First-principles data

At the ωB97M-V/SMD//B3LYP-D4 level, the aqueous reaction H2O + [Si(OH)3(SiH2BH3)]⁻ → Si(OH)4 + [SiH3(BH3)]⁻ (undissociated molecules at 1 mol/L in pure water, no explicit solvent) (remark: checked against only a few measurements) shows a change in Gibbs energy on reaction at 25 °C of -125.7 kJ mol⁻¹ and an electronic reaction energy of -107.6 kJ mol⁻¹.
At the PBE0-D3(BJ)/SMD//B3LYP-D4 level, the aqueous reaction H3PO4 + Sc(OH)2(NHScCl2(H2O))(H2O) → ScCl2(OP(O)(OH)2)(H2O) + Sc(OH)2(NH2)(H2O) (undissociated molecules at 1 mol/L in pure water, no explicit solvent) (remark: checked against only a few measurements) shows a change in Gibbs energy on reaction at 25 °C of -72.2 kJ mol⁻¹.
According to PBE0-D3(BJ)/SMD//B3LYP-D4, the aqueous reaction HF + Si(OH)3(SbH2) → SiF(OH)3 + SbH3 (undissociated molecules at 1 mol/L in pure water, no explicit solvent) (remark: checked against only a few measurements; the continuum hydrates HF too weakly) has a change in Gibbs energy on reaction at 25 °C of -114.1 kJ mol⁻¹.
According to DLPNO-CCSD(T)/CBS//B3LYP-D4 plus ωB97M-V/SMD solvation, the aqueous reaction HOCl + Ge(OH)3(GeH3) → HCl + Ge(OH)3(OGeH3) (undissociated molecules at 1 mol/L in pure water, no explicit solvent) (remark: checked against only a few measurements) has a change in Gibbs energy on reaction at 25 °C of -282.1 kJ mol⁻¹.
According to ωB97M-V/C-PCM//B3LYP-D4, the reaction SiH₃(CH₃) + H₂O₂ → SiH₂(OH)(CH₃) + H₂O in aqueous solution (1 molar in pure water, molecules treated as undissociated, explicit solvent omitted) (remark: checked against only a few measurements) has a change in Gibbs energy on reaction at 25 °C of -420.6 kJ mol⁻¹.
According to r2SCAN-D4/SMD//B3LYP-D4, the aqueous reaction SiH(CH3)3 + H2O → Si(OH)(CH3)3 + H2 (undissociated molecules at 1 mol/L in pure water, no explicit solvent) (remark: checked against only a few measurements) has a change in Gibbs energy on reaction at 25 °C of -82.6 kJ mol⁻¹.
According to ωB97M-V/C-PCM//B3LYP-D4, the aqueous reaction H2O + Ge(OH)3(NHGeF3) → Ge(OH)3(NH2) + GeF3(OH) (undissociated molecules at 1 mol/L in pure water, no explicit solvent) (remark: checked against only a few measurements) has a change in Gibbs energy on reaction at 25 °C of -6.3 kJ mol⁻¹.
According to DLPNO-CCSD(T)/CBS//B3LYP-D4 plus ωB97M-V/SMD solvation, H₂O₂ + Mo(O)₂(OH)(NHMo(O)₂(OH)) → Mo(O)₂(OH)(NH₂) + Mo(O)₂(OH)(OOH) (in water) (1 molar in pure water, molecules treated as undissociated, explicit solvent omitted) (remark: checked against only a few measurements) has a change in Gibbs energy on reaction at 25 °C of -58.7 kJ mol⁻¹.
According to DLPNO-CCSD(T)/CBS//B3LYP-D4 plus ωB97M-V/SMD solvation, the aqueous transformation of the reactants HCl and Sc(OH)₂(NHScF₂(H₂O))(H₂O) into the products Sc(OH)₂(NH₂)(H₂O) and ScF₂Cl(H₂O) (1 molar in pure water, molecules treated as undissociated, explicit solvent omitted) (remark: checked against only a few measurements) has a change in Gibbs energy on reaction at 25 °C of -109.0 kJ mol⁻¹.
According to ωB97M-V/C-PCM//B3LYP-D4, the aqueous reaction H2O + Ge(GeH3)2(OGeH3)2 → GeH4 + Ge(OH)(GeH3)(OGeH3)2 (undissociated molecules at 1 mol/L in pure water, no explicit solvent) (remark: checked against only a few measurements) has a change in Gibbs energy on reaction at 25 °C of -25.5 kJ mol⁻¹.
At the LC-ωPBE-D3(BJ)/SMD//B3LYP-D4 level, the aqueous reaction H2O + Si(OH)3(Ge(SiH3)3) → Si(OH)4 + GeH(SiH3)3 (undissociated molecules at 1 mol/L in pure water, no explicit solvent) (remark: checked against only a few measurements) shows a change in Gibbs energy on reaction at 25 °C of -87.8 kJ mol⁻¹.
According to r2SCAN-D4/SMD//B3LYP-D4, the reaction SiF(OH)₂(CH₃) + NH₂OH → CH₄ + SiF(OH)₂(ONH₂) in aqueous solution (1 molar in pure water, molecules treated as undissociated, explicit solvent omitted) (remark: checked against only a few measurements) has a change in Gibbs energy on reaction at 25 °C of -84.2 kJ mol⁻¹.
According to ωB97M-V/C-PCM//B3LYP-D4, the reaction S(O)₂(OH)(OOH) + SiH(SiH₃)(OSiH₃)₂ → H₂SO₄ + Si(OH)(SiH₃)(OSiH₃)₂ in aqueous solution (1 molar in pure water, molecules treated as undissociated, explicit solvent omitted) (remark: checked against only a few measurements) has a change in Gibbs energy on reaction at 25 °C of -467.7 kJ mol⁻¹.
At the DLPNO-CCSD(T)/CBS//B3LYP-D4 plus ωB97M-V/SMD solvation level, the aqueous reaction HF + [SiF3(BH3)]⁻ → SiF4 + [BH4]⁻ (undissociated molecules at 1 mol/L in pure water, no explicit solvent) (remark: checked against only a few measurements; the continuum hydrates HF too weakly; continuum solvation is poor at so high a charge) shows a change in Gibbs energy on reaction at 25 °C of -68.9 kJ mol⁻¹.
According to PBE0-D3(BJ)/SMD//B3LYP-D4, the reaction NH₂OH + Si(OH)₃(GeH₃) → Si(OH)₃(ONH₂) + GeH₄ in aqueous solution (1 molar in pure water, molecules treated as undissociated, explicit solvent omitted) (remark: checked against only a few measurements) has a change in Gibbs energy on reaction at 25 °C of -80.6 kJ mol⁻¹.
At the DLPNO-CCSD(T)/CBS//B3LYP-D4 plus ωB97M-V/SMD solvation level, the aqueous reaction Br2 + AlCl2(PH2)(H2O) → PH2Br + AlBrCl2(H2O) (undissociated molecules at 1 mol/L in pure water, no explicit solvent) (remark: checked against only a few measurements) shows a change in Gibbs energy on reaction at 25 °C of -228.1 kJ mol⁻¹.